With r2SCAN+rVV10 shifted to the HSE06 gap, we obtain for Rb3Dy3TeS8 [R-3m] a static refractive index n(0) of 2.42, an electronic dielectric constant of 5.84, a n(589 nm) of 2.70, a Δn(λ → ∞) of 0.244, a birefringence at 589 nm of 0.420 and an energy at which direct absorption first reaches 1 per micrometre of 2.64 eV.